Relaxed structures from a DFT study of these cases, among others:
- a parallel bilayer of GeI2 in AbC AbC stacking; sites lettered from the bottom, anions in capitals
- a parallel bilayer of GeI2 in AbC BcA stacking; sites lettered from the bottom, anions in capitals
- a parallel bilayer of GeI2 midway between AbC AbC and AbC BcA stacking; sites lettered from the bottom, anions in capitals
- a parallel bilayer of GeI2 in AbC CaB stacking; sites lettered from the bottom, anions in capitals
- a parallel bilayer of GeI2 sliding from AbC AbC to AbC BcA stacking; sites lettered from the bottom, anions in capitals
- a parallel bilayer of GeI2 with its upper layer shifted 1/6 of the cell's long diagonal from AbC CaB stacking; sites lettered from the bottom, anions in capitals
- a parallel bilayer of GeI2 with its upper layer shifted 5/12 of the cell's long diagonal from AbC CaB stacking; sites lettered from the bottom, anions in capitals
- a parallel bilayer of GeI2 with its upper layer shifted 7/12 of the cell's long diagonal from AbC CaB stacking; sites lettered from the bottom, anions in capitals

They can include metastable forms, forms that only their symmetry keeps from distorting, and reference structures, such as a clean host or a free molecule. Many lattices were held, and may come from another functional.

A free-standing sheet (1 Ge and 2 I atoms), relaxed in r2SCAN+rVV10 with the lattice free:
3
Lattice="3.6554 -2.1104 0 3.6554 2.1104 0 0 0 18" pbc="T T F"
I 0 0 7.248
Ge 2.437 0 9
I 4.874 0 10.752

A free-standing sheet (2 Ge and 4 I atoms), relaxed in r2SCAN+rVV10:
6
Lattice="3.6554 -2.1104 0 3.6554 2.1104 0 0 0 25" pbc="T T F"
I 0 0 6.932
Ge 2.437 0 8.684
I 4.874 0 10.437
I 4.874 0 14.563
Ge 0 0 16.316
I 2.437 0 18.068

A free-standing sheet (2 Ge and 4 I atoms), relaxed in r2SCAN+rVV10 with the layers' lateral shift held:
6
Lattice="3.6554 -2.1104 0 3.6554 2.1104 0 0 0 25" pbc="T T F"
I 7.306 0 7.075
Ge 2.458 0 8.826
I 4.857 0 10.579
I 6.109 0 14.421
Ge 1.198 0 16.174
I 3.66 0 17.925

A free-standing sheet (2 Ge and 4 I atoms), relaxed in r2SCAN+rVV10:
6
Lattice="3.6554 -2.1104 0 3.6554 2.1104 0 0 0 25" pbc="T T F"
I 0 0 7.287
Ge 2.437 0 9.038
I 4.874 0 10.789
I 0 0 14.211
Ge 2.437 0 15.962
I 4.874 0 17.713

A free-standing sheet (2 Ge and 4 I atoms), relaxed in r2SCAN+rVV10 with the layers' lateral shift held:
6
Lattice="3.6554 -2.1104 0 3.6554 2.1104 0 0 0 25" pbc="T T F"
I 0.005 0 7.246
Ge 2.421 0 8.997
I 4.885 0 10.749
I 0.598 0 14.251
Ge 3.062 0 16.003
I 5.478 0 17.754

A free-standing sheet (2 Ge and 4 I atoms), relaxed in r2SCAN+rVV10 with the layers' lateral shift held:
6
Lattice="3.6554 -2.1104 0 3.6554 2.1104 0 0 0 25" pbc="T T F"
I 0.004 0 7.207
Ge 2.427 0 8.957
I 4.879 0 10.711
I 1.213 0 14.289
Ge 3.665 0 16.043
I 6.088 0 17.793

A free-standing sheet (2 Ge and 4 I atoms), relaxed in r2SCAN+rVV10 with the layers' lateral shift held:
6
Lattice="3.6554 -2.1104 0 3.6554 2.1104 0 0 0 25" pbc="T T F"
I 0.002 0 7.217
Ge 2.437 0 8.968
I 4.872 0 10.721
I 1.83 0 14.279
Ge 4.265 0 16.032
I 6.699 0 17.783

A free-standing sheet (2 Ge and 4 I atoms), relaxed in r2SCAN+rVV10:
6
Lattice="3.6554 -2.1104 0 3.6554 2.1104 0 0 0 25" pbc="T T F"
I 0 0 7.255
Ge 2.437 0 9.006
I 4.874 0 10.759
I 2.437 0 14.241
Ge 4.874 0 15.994
I 0 0 17.745

A free-standing sheet (2 Ge and 4 I atoms), relaxed in r2SCAN+rVV10 with the layers' lateral shift held:
6
Lattice="3.6554 -2.1104 0 3.6554 2.1104 0 0 0 25" pbc="T T F"
I 0.002 0 7.069
Ge 2.422 0 8.821
I 4.887 0 10.574
I 3.642 0 14.426
Ge 6.107 0 16.179
I 1.217 0 17.931

A free-standing sheet (1 Ge and 2 I atoms), relaxed in r2SCAN+rVV10:
3
Lattice="3.6554 -2.1104 0 3.6554 2.1104 0 0 0 25" pbc="T T F"
I 0 0 10.748
Ge 2.437 0 12.5
I 4.874 0 14.252

A free-standing sheet (1 Ge and 2 I atoms), relaxed in rev-vdW-DF2 with the lattice free:
3
Lattice="3.6641 -2.1155 0 3.6641 2.1155 0 0 0 18" pbc="T T F"
I 0 0 7.23
Ge 2.443 0 9
I 4.886 0 10.77

A free-standing sheet (2 Ge and 4 I atoms), relaxed in rev-vdW-DF2:
6
Lattice="3.6641 -2.1155 0 3.6641 2.1155 0 0 0 25" pbc="T T F"
I 0 0 6.929
Ge 2.443 0 8.697
I 4.886 0 10.47
I 4.886 0 14.53
Ge 0 0 16.303
I 2.443 0 18.071

A free-standing sheet (2 Ge and 4 I atoms), relaxed in rev-vdW-DF2 with the layers' lateral shift held:
6
Lattice="3.6641 -2.1155 0 3.6641 2.1155 0 0 0 25" pbc="T T F"
I 7.327 0 7.066
Ge 2.458 0 8.835
I 4.872 0 10.607
I 6.121 0 14.393
Ge 1.207 0 16.165
I 3.665 0 17.934

A free-standing sheet (2 Ge and 4 I atoms), relaxed in rev-vdW-DF2:
6
Lattice="3.6641 -2.1155 0 3.6641 2.1155 0 0 0 25" pbc="T T F"
I 0 0 7.282
Ge 2.443 0 9.049
I 4.886 0 10.821
I 0 0 14.179
Ge 2.443 0 15.951
I 4.886 0 17.718

A free-standing sheet (2 Ge and 4 I atoms), relaxed in rev-vdW-DF2 with the layers' lateral shift held:
6
Lattice="3.6641 -2.1155 0 3.6641 2.1155 0 0 0 25" pbc="T T F"
I 0.002 0 7.247
Ge 2.431 0 9.015
I 4.895 0 10.786
I 0.601 0 14.214
Ge 3.065 0 15.985
I 5.494 0 17.753

A free-standing sheet (2 Ge and 4 I atoms), relaxed in rev-vdW-DF2 with the layers' lateral shift held:
6
Lattice="3.6641 -2.1155 0 3.6641 2.1155 0 0 0 25" pbc="T T F"
I 0.003 0 7.203
Ge 2.436 0 8.971
I 4.889 0 10.743
I 1.218 0 14.257
Ge 3.671 0 16.029
I 6.104 0 17.797

A free-standing sheet (2 Ge and 4 I atoms), relaxed in rev-vdW-DF2 with the layers' lateral shift held:
6
Lattice="3.6641 -2.1155 0 3.6641 2.1155 0 0 0 25" pbc="T T F"
I 0.003 0 7.22
Ge 2.443 0 8.988
I 4.883 0 10.76
I 1.835 0 14.24
Ge 4.275 0 16.012
I 6.715 0 17.78

A free-standing sheet (2 Ge and 4 I atoms), relaxed in rev-vdW-DF2:
6
Lattice="3.6641 -2.1155 0 3.6641 2.1155 0 0 0 25" pbc="T T F"
I 0 0 7.256
Ge 2.443 0 9.025
I 4.886 0 10.796
I 2.443 0 14.204
Ge 4.886 0 15.975
I 0 0 17.744

A free-standing sheet (2 Ge and 4 I atoms), relaxed in rev-vdW-DF2 with the layers' lateral shift held:
6
Lattice="3.6641 -2.1155 0 3.6641 2.1155 0 0 0 25" pbc="T T F"
I 7.327 0 7.063
Ge 2.433 0 8.831
I 4.897 0 10.604
I 3.653 0 14.396
Ge 6.117 0 16.169
I 1.223 0 17.937

A free-standing sheet (1 Ge and 2 I atoms), relaxed in rev-vdW-DF2:
3
Lattice="3.6641 -2.1155 0 3.6641 2.1155 0 0 0 25" pbc="T T F"
I 0 0 10.73
Ge 2.443 0 12.5
I 4.886 0 14.27

A free-standing sheet (1 Ge and 2 I atoms), relaxed in optB86b-vdW with the lattice free:
3
Lattice="3.6504 -2.1076 0 3.6504 2.1076 0 0 0 18" pbc="T T F"
I 0 0 7.23
Ge 2.434 0 9
I 4.867 0 10.77

A free-standing sheet (2 Ge and 4 I atoms), relaxed in optB86b-vdW:
6
Lattice="3.6504 -2.1076 0 3.6504 2.1076 0 0 0 25" pbc="T T F"
I 0 0 6.934
Ge 2.434 0 8.704
I 4.867 0 10.476
I 4.867 0 14.524
Ge 0 0 16.296
I 2.434 0 18.066

A free-standing sheet (2 Ge and 4 I atoms), relaxed in optB86b-vdW with the layers' lateral shift held:
6
Lattice="3.6504 -2.1076 0 3.6504 2.1076 0 0 0 25" pbc="T T F"
I 0 0 7.067
Ge 2.448 0 8.836
I 4.853 0 10.61
I 6.098 0 14.39
Ge 1.203 0 16.164
I 3.651 0 17.933

A free-standing sheet (2 Ge and 4 I atoms), relaxed in optB86b-vdW:
6
Lattice="3.6504 -2.1076 0 3.6504 2.1076 0 0 0 25" pbc="T T F"
I 0 0 7.28
Ge 2.434 0 9.049
I 4.867 0 10.821
I 0 0 14.179
Ge 2.434 0 15.951
I 4.867 0 17.72

A free-standing sheet (2 Ge and 4 I atoms), relaxed in optB86b-vdW with the layers' lateral shift held:
6
Lattice="3.6504 -2.1076 0 3.6504 2.1076 0 0 0 25" pbc="T T F"
I 0.002 0 7.245
Ge 2.423 0 9.014
I 4.876 0 10.785
I 0.6 0 14.215
Ge 3.053 0 15.986
I 5.474 0 17.755

A free-standing sheet (2 Ge and 4 I atoms), relaxed in optB86b-vdW with the layers' lateral shift held:
6
Lattice="3.6504 -2.1076 0 3.6504 2.1076 0 0 0 25" pbc="T T F"
I 0.003 0 7.202
Ge 2.427 0 8.971
I 4.871 0 10.744
I 1.213 0 14.256
Ge 3.657 0 16.029
I 6.081 0 17.798

A free-standing sheet (2 Ge and 4 I atoms), relaxed in optB86b-vdW with the layers' lateral shift held:
6
Lattice="3.6504 -2.1076 0 3.6504 2.1076 0 0 0 25" pbc="T T F"
I 0.003 0 7.223
Ge 2.434 0 8.992
I 4.864 0 10.766
I 1.828 0 14.234
Ge 4.259 0 16.008
I 6.69 0 17.777

A free-standing sheet (2 Ge and 4 I atoms), relaxed in optB86b-vdW:
6
Lattice="3.6504 -2.1076 0 3.6504 2.1076 0 0 0 25" pbc="T T F"
I 0 0 7.253
Ge 2.434 0 9.023
I 4.867 0 10.796
I 2.434 0 14.204
Ge 4.867 0 15.977
I 0 0 17.747

A free-standing sheet (2 Ge and 4 I atoms), relaxed in optB86b-vdW with the layers' lateral shift held:
6
Lattice="3.6504 -2.1076 0 3.6504 2.1076 0 0 0 25" pbc="T T F"
I 7.299 0 7.064
Ge 2.424 0 8.834
I 4.879 0 10.608
I 3.639 0 14.392
Ge 6.094 0 16.166
I 1.218 0 17.936

A free-standing sheet (1 Ge and 2 I atoms), relaxed in optB86b-vdW:
3
Lattice="3.6504 -2.1076 0 3.6504 2.1076 0 0 0 25" pbc="T T F"
I 0 0 10.73
Ge 2.434 0 12.5
I 4.867 0 14.27

A free-standing sheet (1 Ge and 2 I atoms), relaxed in LDA with the lattice free:
3
Lattice="3.5825 -2.0684 0 3.5825 2.0684 0 0 0 18" pbc="T T F"
I 0 0 7.271
Ge 2.388 0 9
I 4.777 0 10.729

A free-standing sheet (2 Ge and 4 I atoms), relaxed in LDA:
6
Lattice="3.5825 -2.0684 0 3.5825 2.0684 0 0 0 25" pbc="T T F"
I 0 0 7.07
Ge 2.388 0 8.799
I 4.777 0 10.532
I 4.777 0 14.468
Ge 0 0 16.201
I 2.388 0 17.93

A free-standing sheet (2 Ge and 4 I atoms), relaxed in LDA with the layers' lateral shift held:
6
Lattice="3.5825 -2.0684 0 3.5825 2.0684 0 0 0 25" pbc="T T F"
I 0 0 7.205
Ge 2.397 0 8.934
I 4.768 0 10.668
I 5.98 0 14.332
Ge 1.185 0 16.066
I 3.583 0 17.795

A free-standing sheet (2 Ge and 4 I atoms), relaxed in LDA:
6
Lattice="3.5825 -2.0684 0 3.5825 2.0684 0 0 0 25" pbc="T T F"
I 0 0 7.437
Ge 2.388 0 9.166
I 4.777 0 10.9
I 0 0 14.1
Ge 2.388 0 15.834
I 4.777 0 17.563

A free-standing sheet (2 Ge and 4 I atoms), relaxed in LDA with the layers' lateral shift held:
6
Lattice="3.5825 -2.0684 0 3.5825 2.0684 0 0 0 25" pbc="T T F"
I 0.002 0 7.391
Ge 2.378 0 9.12
I 4.785 0 10.855
I 0.589 0 14.145
Ge 2.996 0 15.88
I 5.372 0 17.609

A free-standing sheet (2 Ge and 4 I atoms), relaxed in LDA with the layers' lateral shift held:
6
Lattice="3.5825 -2.0684 0 3.5825 2.0684 0 0 0 25" pbc="T T F"
I 0.003 0 7.35
Ge 2.381 0 9.079
I 4.781 0 10.813
I 1.19 0 14.187
Ge 3.59 0 15.921
I 5.968 0 17.65

A free-standing sheet (2 Ge and 4 I atoms), relaxed in LDA with the layers' lateral shift held:
6
Lattice="3.5825 -2.0684 0 3.5825 2.0684 0 0 0 25" pbc="T T F"
I 0.002 0 7.366
Ge 2.388 0 9.095
I 4.775 0 10.83
I 1.793 0 14.17
Ge 4.18 0 15.905
I 6.566 0 17.634

A free-standing sheet (2 Ge and 4 I atoms), relaxed in LDA:
6
Lattice="3.5825 -2.0684 0 3.5825 2.0684 0 0 0 25" pbc="T T F"
I 0 0 7.397
Ge 2.388 0 9.126
I 4.777 0 10.862
I 2.388 0 14.138
Ge 4.777 0 15.874
I 0 0 17.603

A free-standing sheet (2 Ge and 4 I atoms), relaxed in LDA with the layers' lateral shift held:
6
Lattice="3.5825 -2.0684 0 3.5825 2.0684 0 0 0 25" pbc="T T F"
I 7.164 0 7.197
Ge 2.383 0 8.926
I 4.783 0 10.661
I 3.576 0 14.339
Ge 5.976 0 16.074
I 1.195 0 17.803

A free-standing sheet (1 Ge and 2 I atoms), relaxed in LDA:
3
Lattice="3.5825 -2.0684 0 3.5825 2.0684 0 0 0 25" pbc="T T F"
I 0 0 10.771
Ge 2.388 0 12.5
I 4.777 0 14.229

A free-standing sheet (2 Ge and 4 I atoms), relaxed in r2SCAN+rVV10 with the layers' lateral shift held:
6
Lattice="3.6554 -2.1104 0 3.6554 2.1104 0 0 0 25" pbc="T T F"
I 3.659 -2.107 7.149
Ge 2.429 -0.016 8.9
I 4.878 0.013 10.651
I 1.215 0.515 14.349
Ge 3.663 0.544 16.1
I 6.089 0.525 17.851
